Simulation summary

| formula | space group | case | method | remark | result |
|---|---|---|---|---|---|
| KMg2BO3F2 | R32 | - | SevenNet-l3i5 (machine-learned potential) | without LO-TO splitting | top zone-centre optical mode 1243 cm^-1 |
| AgPbSeBr | P4/nmm | - | rVV10 | - | average volume per atom 38 Å³ per atom |
| LiSn2Cl5 | P1 | - | DFT-r2SCAN | doubtful | orientationally averaged effective hole mass (harmonic average) 1.092 m_e |
| CsNa2BiSe4 | I-42m | - | SCAN+rVV10 | - | orientationally averaged effective hole mass (harmonic average) 0.767 m_e |
| PdAl2 | Fm-3m | - | HSEsol | - | calculated band gap 0.0 eV |
| LaFeIrSi2 | C2 | - | OFR2 | doubtful: it includes the strain energy of another functional's geometry | ΔE vs. I-4m2 order -1.518 meV per atom |
| hcp krypton | - | at a pressure of 1.5 GPa | r2SCAN+D3(BJ) | - | single-crystal elastic constant C33 22.83 GPa; single-crystal elastic constant C44 4.68 GPa; VRH Poisson's ratio 0.303 |
| Fe3Pt2Pd5 | P4/mmm | - | PET-OMat-S (machine-learned potential) | - | heat of formation -0.1 eV per atom |
| CaIn2Sb | P4/mmm | at 3 GPa | DFT-PBEsol | doubtful | average Fermi velocity 7.632 10⁵ m/s |
| ZnInGeAs3 | Cm | - | MACE-MPA-0 (machine-learned potential) | without LO-TO splitting | top zone-centre optical mode 243 cm^-1 |
| PbZn5Se6 | P3m1 | - | DFT-r2SCAN | - | heat of formation -0.7 eV per atom |
| Y4SiO8 | C2/m | at a pressure of 1.5 GPa | mBJ | doubtful | orientationally averaged effective hole mass (harmonic average) 6.589 m_e |
| Ge2Bi2Te5 | - | 2D form | DFT-r2SCAN | - | calculated direct gap Eg,dir 1.055 eV |
| Zr6GaN | R-3 | fixed Ti6GaN cell | DFT-r2SCAN | - | average nearest-neighbour interatomic distance 2.215 Å; mean radius of the first coordination shell around the zirconium site 2.124 Å |
| CHF3 | P63 | at a pressure of 8 GPa | DFT (LDA) | doubtful | orientationally averaged effective hole mass (harmonic average) 6.144 m_e |
| SrEu3Mg4 | P4/mmm | - | PET-OMat-S (machine-learned potential) | - | G_Hill 14.20 GPa; VRH-averaged elastic modulus E 34.79 GPa; single-crystal elastic constant C11 48.12 GPa; single-crystal elastic constant C12 -1.56 GPa; single-crystal elastic constant C13 16.77 GPa; single-crystal elastic constant C33 29.22 GPa |
| rocksalt yttrium monoselenide | - | at a pressure of 1.5 GPa | DFT-r2SCAN | without LO-TO splitting | top zone-centre optical mode 213 cm^-1 |
| Mo2CrPtN | P4/mmm | - | WC | - | density of electronic states g(E) within roughly 0.2 eV on either side of the Fermi level 0.953 states/eV per atom; spin polarization near EF -2.88 %; maximum local spin moment 0.671 μB |
| Sb8S9 | R-3m | -2.4% uniaxial strain along [1-100] | rev-vdW-DF2 | - | average volume per atom 25 Å³ per atom |
| Au4Ga3Bi3 | P3m1 | -0.5% biaxial strain in the (0001) plane | DFT-r2SCAN | - | average volume per atom 23 Å³ per atom |
| LaZnGa | P63mc | - | DFT-PBEsol | - | density of electronic states g(E) within roughly 0.2 eV on either side of the Fermi level 0.180 states/eV per atom |
| CaAs4 | P21/c | - | DFT-HSE06 | - | calculated direct gap Eg,dir 1.540 eV; orientationally averaged effective hole mass (harmonic average) 0.693 m_e |
| NaScSn2O6 | R3 | - | DD-r2SCANH | - | calculated band gap 4.9 eV |
| Co7Pt | Fmm2 | - | DFT (LDA) | - | density of electronic states g(E) within roughly 0.2 eV on either side of the Fermi level 0.888 states/eV per atom; spin polarization near EF -53.70 %; maximum local spin moment 1.668 μB |
| C18H12N4 | P-1 | at a pressure of 2 GPa | r2SCAN+D3(BJ) | - | average electron effective mass 0.74 m_e |
| Sr2Zn4Ga3Sn | P-4m2 | +2.4% equibiaxial strain in (110), other strain components zero | DFT-r2SCAN | - | average nearest-neighbour interatomic distance 2.780 Å; d_min(Sr–first shell) 3.364 Å; longest center-to-vertex distance in the Sr coordination polyhedron 3.677 Å |
| InAl3N3P | Cm | - | PET-OMat-S (machine-learned potential) | - | heat of formation -0.7 eV per atom |
| LiNbIrIn | F-43m | - | PET-OMAD-S (machine-learned potential) | - | G_Hill 60.51 GPa; VRH-averaged elastic modulus E 161.3 GPa; single-crystal elastic constant C11 206.2 GPa; single-crystal elastic constant C12 137.5 GPa; single-crystal elastic constant C44 88.34 GPa; VRH Poisson's ratio 0.332 |
| RhSn | Pnma | - | PBEsol+DMFT | - | largest long-lived d-shell local moment in the paramagnetic state 0.026 μB; max. instantaneous d moment 1.133 μB; mass enhancement factor 1.068 |
| Pt2In3 | P-3m1 | -3% strain along the [11-20] axis, no transverse cell relaxation | SevenNet-0 (machine-learned potential) | - | E_strained − E_unstrained 8.386 meV per atom; uniaxial stress σ (positive in tension) -4.371 GPa |
| Ba3SrMg2Si4O14 | Cm | - | B1WC | - | calculated band gap 6.1 eV |
| RhIn3 | P42/mnm | - | DFT-PBEsol | - | heat of formation -0.3 eV per atom |